Simulation summary

Crystal, Case, Method, Remark, "Core-level Mo 3d5/2 binding energy (from the Fermi level, calibrated to one measured line) [eV]", Core-level Mo 3d5/2 binding-energy shift (relative to the substrate's own line) [eV]
bare Mo(110), "surface Mo atom (bonded to 10 Mo, and to C of the adsorbate; level with the adsorbate-free surface's top heavy atom) beside the adsorbed product of the step Me* → CH2* + H* (earlier: Me is adsorbed alone), coverage 0.89 per nm²", PBEsol ΔSCF on r²SCAN+rVV10 geometries, the product may have lower forms, 227.79, -0.11